DFT (PBEsol) gives Zn substituting for Tl in BiTl₂SbTe₄ in P1̄ (1 in every 8 substituted) (remark: doubtful) a substitutional energy of 1.03 eV.
r²SCAN+SOC predicts that P substituting for S (site 7 of 7) in W2Mo2S7Te in P1 (1 in 14) (remark: doubtful: it includes the strain energy of another functional's geometry) has a substitutional energy of 1.76 eV.
PW91 gives S substituting for As (site 3 of 4) in Al₆PAs₄Sb in P3m1 (1 in every 16 substituted) (remark: doubtful: it includes the strain energy of another functional's geometry) a substitutional energy of 0.17 eV.
DFT (PBEsol) gives Zr substituting for Y in YAlO₃ (yttrium orthoaluminate) in Imma (1 in every 8 substituted) a substitutional energy of 2.97 eV.
PBE+D3(BJ) predicts that Cl substituting for S in Cd2SSe in R-3m (1 in 7) (remark: doubtful: it includes the strain energy of another functional's geometry) has a substitutional energy of -0.83 eV.
DFT (PBE) gives Cl substituting for N in Nb₂CN in Imm2 (1 in every 8 substituted) a substitutional energy of 2.22 eV.
DFT (PBE) predicts that Bi substituting for Pb in PbSiC₂ in R3m (ε_biaxial = -1%, strain plane (0001) in the ordered-cell basis, doping level 1/7) (remark: doubtful) has a substitutional energy of 0.70 eV.
DFT (PBEsol) gives Cl substituting for O in rutile germanium dioxide in P4₂/mnm (1 in every 16 substituted) a substitutional energy of 4.87 eV.
SevenNet-l3i5 (machine-learned potential) gives In substituting for Al (11-fold site) in Sc3Ta3Al2N2 in Amm2 (1 in 6) a substitutional energy of 0.25 eV.
DFT (r2SCAN) predicts that Ge substituting for P in GaAlPSb in R3m (1 in 7) (remark: doubtful: it includes the strain energy of another functional's geometry) has a substitutional energy of 1.05 eV.
DFT-LDA gives In substituting for Ge (next to 3 Ge and 1 Sn) in ordered Sn₀.₂₅Ge₀.₇₅ in P6₃mc (1 in every 24 substituted) a substitutional energy of 0.30 eV.
DFT (PBEsol) gives N substituting for O (site 2 of 3) in TiSi₃O₈ in Immm (1 in every 24 substituted) a substitutional energy of 4.83 eV.
DFT (PBEsol) gives Si substituting for Ga in AlGaAg₂O₄ in P3̄m1 (1 in every 4 substituted) a substitutional energy of -1.39 eV.
DFT (PBEsol) gives Hf at a substitutional site in W (tungsten) in Im3̄m (1 in every 32 substituted) (remark: doubtful: it includes the strain energy of another functional's geometry) a substitutional energy of -0.20 eV.
PBE+D3(BJ) predicts that As substituting for Se in Sb4SeTe5 in P2/m (1 in 4) (remark: doubtful) has a substitutional energy of 0.80 eV.
DFT (PBEsol) predicts that Se substituting for Br in a sheet of CuCa₂O₂Br₂ (1 in every 8 substituted) has a substitutional energy of 2.09 eV.
r²SCAN+rVV10 gives S substituting for P in B₃N₂P in P3m1 (1 in every 4 substituted) (remark: doubtful: it includes the strain energy of another functional's geometry) a substitutional energy of 1.10 eV.
DFT (PBE) predicts that Ta substituting for Sn in SnHfO₄ in P4̄m2 (1 in every 4 substituted) has a substitutional energy of -3.61 eV.
PET-OMat-S (machine-learned potential) gives P substituting for Te in PtTe in R3̄m (+1% (0001) epitaxial strain, dopant fraction 1/14) a substitutional energy of 0.16 eV.
DFT (PBEsol) gives Ta substituting for Ti in cubic strontium titanate in Pm3̄m (1 in every 7 substituted) a substitutional energy of 0.66 eV.
DFT (r2SCAN) gives As substituting for S (next to 3 Nb) in NbMoS4 in P-6m2 (1 in 16) (remark: doubtful: it includes the strain energy of another functional's geometry) a substitutional energy of 2.36 eV.
r²SCAN+D3(BJ) gives Si substituting for Ga (site 3 of 4) in Ga₆As₅Sb in R3 (1 in every 12 substituted) (remark: doubtful: it includes the strain energy of another functional's geometry) a substitutional energy of 1.78 eV.
TPSS predicts that Mo substituting for Hf (next to 6 N) in Hf2NbCN2 in P3m1 (1 in 8) (remark: doubtful: it includes the strain energy of another functional's geometry) has a substitutional energy of 3.21 eV.
DFT (PBEsol) gives As substituting for Ge in Pt2GeSi in Pmc21 (1 in 8) a substitutional energy of 0.80 eV.
RPBE predicts that Hg substituting for La in LaAuO₂ in P6₃/mmc (1 in every 8 substituted) (remark: doubtful: it includes the strain energy of another functional's geometry) has a substitutional energy of 8.52 eV.
DFT (r2SCAN) predicts that Al substituting for Si (4-fold site) in ThRhSi3 in I4mm (1 in 15) has a substitutional energy of -0.25 eV.
DFT (PBE) gives Si substituting for Al (site 2 of 2) in Al₂Ga₅PAs₆ in Cm (1 in every 6 substituted) (remark: doubtful) a substitutional energy of 1.69 eV.
SevenNet-l3i5 (machine-learned potential) gives N substituting for O (site 2 of 6) in MgZn5O6 in P3m1 (1 in 18) a substitutional energy of 4.15 eV.
DFT-LDA gives O substituting for N (next to 6 Sc) in ordered Sc₀.₈In₀.₂N in C2/m (1 in every 15 substituted) (remark: doubtful: it includes the strain energy of another functional's geometry) a substitutional energy of -2.69 eV.
rSCAN predicts that Se substituting for P in Al4PAs2Sb in P-42m (1 in 4) (remark: doubtful: it includes the strain energy of another functional's geometry) has a substitutional energy of 0.58 eV.
r²SCAN+rVV10 predicts that Cu substituting for Hg (site 1 of 2) in ordered Cd₀.₂Hg₀.₈Te in F222 (1 in every 12 substituted) (remark: doubtful: it includes the strain energy of another functional's geometry) has a substitutional energy of 0.46 eV.
DFT (PBE) predicts that Se substituting for As in K₂GeAs₂ in C2/c (1 in every 12 substituted) has a substitutional energy of -0.52 eV.